Computed values

near-interfacial O_i defect in an a-ZrO$_{2}$/a-Al$_{2}$O$_{3}$ stack, interface 1, depth 2.7 Å into a-ZrO$_{2}$, CN(Al) = 1 and CN(O) = 1 for charge +2, CN(Al) = 3 for charge -2 by DFT-HSE06 (remark: one site in one model; the glass itself may hold the carrier; includes a wider rearrangement of the stack; the defect moves or rebonds away from this site; its depth differs with its charge; this method missed its lab check) -> (+2/+1) charge transition level above the VBM of amorphous ZrO$_{2}$ 0.41 eV, energy from the +2/+1 transition level up to the amorphous ZrO$_{2}$ CBM 4.66 eV, (+2/+1) charge transition level above the VBM of amorphous Al$_{2}$O$_{3}$ 0.45 eV, energy from the +2/+1 transition level up to the amorphous Al$_{2}$O$_{3}$ CBM 4.98 eV